DFT results

Calculations on a Ge<sub>Bi</sub> center in Bi<sub>6</sub>MoO<sub>12</sub> in R-3 (site fraction 1/18) with HSE06 yield an energy of substitution of -0.76 eV.